DFT results

Pd<sub>6</sub>In<sub>5</sub>Sn<sub>3</sub> intermetallic (Cm, monoclinic); PET-OMAD-S (machine-learned potential); shear modulus (Hill average) 16.39 GPa; Young's modulus (Hill average) 46.48 GPa; highest zone-centre vibration of the computed cell 204.3 cm⁻¹; energy of mixing from Pd3In4 and Pd3Sn4 in the C2/m structure -12.88 meV/atom; Poisson's ratio (Hill average) 0.418; longitudinal speed of sound in a polycrystal 3.595 km/s
Bi<sub>2</sub>TeSe<sub>2</sub> (Cm, monoclinic); r2SCAN+D3(BJ); shear modulus (Hill average) 16.14 GPa; Young's modulus (Hill average) 41.14 GPa; energy of mixing from Bi2Te3 and Bi2Se3 in the R3m structure -3.281 meV/atom; Poisson's ratio (Hill average) 0.275
InSn<sub>3</sub>Se<sub>4</sub> (indium tin selenide) (P4/mmm, tetragonal); PET-OMat-S (machine-learned potential); shear modulus (Hill average) 20.64 GPa; Young's modulus (Hill average) 53.91 GPa; elastic constant C11 74.34 GPa; elastic constant C12 48.83 GPa; elastic constant C13 17.23 GPa; elastic constant C33 100.9 GPa
Ga<sub>2</sub>Al<sub>4</sub>P<sub>3</sub>Sb<sub>3</sub> (P-4m2, tetragonal); PET-MAD-S 1.6 (machine-learned potential); shear modulus (Hill average) 35.88 GPa; Young's modulus (Hill average) 90.34 GPa; elastic constant C11 116.7 GPa; elastic constant C12 24.31 GPa; elastic constant C13 45.62 GPa; elastic constant C33 97.61 GPa
FrK<sub>2</sub>AgAu<sub>2</sub>Bi<sub>2</sub> (C2/m, monoclinic); DFT (r2SCAN); shear modulus (Hill average) 10.17 GPa; Young's modulus (Hill average) 25.95 GPa; energy of mixing from FrK2Au3Bi2 and FrK2Ag3Bi2 in the R-3m structure -7.318 meV/atom; Poisson's ratio (Hill average) 0.276; longitudinal speed of sound in a polycrystal 2.099 km/s; transverse speed of sound in a polycrystal 1.168 km/s
Fe2CoNi2 (R-3m); EAM (force field); shear modulus (Hill average) 53.98 GPa; Young's modulus (Hill average) 144.8 GPa; elastic constant C11 270.4 GPa; elastic constant C12 109.8 GPa; elastic constant C13 78.14 GPa; elastic constant C33 297.7 GPa
Al<sub>6</sub>NAsSb<sub>4</sub> (C2, monoclinic); SevenNet-l3i5+D3(BJ) (machine-learned potential); shear modulus (Hill average) 21.87 GPa; Young's modulus (Hill average) 58.93 GPa; Poisson's ratio (Hill average) 0.347
Au4InBi (Cmcm); PET-MAD-S 1.6 (machine-learned potential); shear modulus (Hill average) 17.25 GPa; Young's modulus (Hill average) 48.72 GPa; Poisson's ratio (Hill average) 0.412